* 4H-SiC [P63mc], Au on Si's site, 4H polytype, charge -1, spin 1, on the hexagonal site of Si, about Cs symmetry, nucleus: C with 4 Si at 1.87 to 1.89 Å, 4.78 Å from the atom with the most spin, mean of 2 alike: HSE06 (remark: the ground state is unsure) A_iso(¹³C) 8.60 MHz, b(¹³C) (where A∥ = a + 2b) 1.69 MHz, spin density integrated over the atom's Voronoi cell 0.031 electrons, spin-up minus spin-down s occupation in the atom's PAW sphere 0.003 electrons, PAW-sphere p spin population of the atom 0.018 electrons
* diamond (C), substitutional In dopant, charge +1, spin 1, about C3v symmetry, nucleus: C with 4 C at 1.52 to 1.55 Å, 2.28 Å from the atom with the most spin, mean of 6 alike: HSE06 A_iso(¹³C) 11.6 MHz, b(¹³C) (where A∥ = a + 2b) 2.80 MHz, spin density integrated over the atom's Voronoi cell 0.040 electrons, spin-up minus spin-down s occupation in the atom's PAW sphere 0.004 electrons, PAW-sphere p spin population of the atom 0.027 electrons